First-principles data

Task: estimate the r2SCAN on HSE06 geometries result for Ta on Hf's site in monoclinic HfO2 [P21/c] (charge 0, spin 1/2, about C1 symmetry, nucleus: O with 2 Hf at 2.04 to 2.14 Å and 1 Ta at 2.05 Å, 2.05 Å from the atom with the most spin).
Answer: net spin within the atom's Voronoi cell 0.034 electrons

Task: estimate the HSE06 result for Pd on Si's site next to interstitial H in diamond cubic Si [Fd-3m] (charge 0, spin 1/2, about C1 symmetry, nucleus: Si with 4 Si at 2.35 to 2.36 Å, 3.85 Å from the atom with the most spin).
Answer: net spin within the atom's Voronoi cell 0.026 electrons, l = 0 projected spin population in the atom's PAW sphere 0.002 electrons, net p-electron spin within the atom's projector augmented-wave sphere 0.011 electrons and Nd↑ − Nd↓ in the atom's PAW sphere 0.001 electrons

Q: What does r2SCAN on HSE06 geometries give for an O-on-C substitution complexed with the Si vacancy in 4H-silicon carbide (4H polytype, charge 0, spin 1, on the hexagonal site of C and the quasi-cubic site of Si, about Cs symmetry, nucleus: Si with 4 C at 1.82 to 1.90 Å, 1.82 Å from the atom with the most spin, mean of 2 alike, the higher in isotropic coupling's size of 2 such)?
A: The net spin within the atom's Voronoi cell is 0.000 electrons.

Task: estimate the PBEsol on HSE06 geometries result for a C-on-Si substitution in alpha-quartz silica (charge -1, spin 1/2, about C1 symmetry, nucleus: Si with 4 O at 1.60 to 1.63 Å, 2.9 Å from the atom with the most spin) (remark: this charge is never the stable one).
Answer: net spin within the atom's Voronoi cell 0.026 electrons